DFT results

| formula | symmetry | theory | lowest plasmon energy ħω_p (highest-conductivity or averaged polarization) [eV] |
|---|---|---|---|
| LuPdAl | P-62m | r²SCAN, for the best-conducting or the mean polarisation | 15.15 |
| MoBr2F2 | Cmmm | r²SCAN, for the best-conducting or the mean polarisation | 1.22 |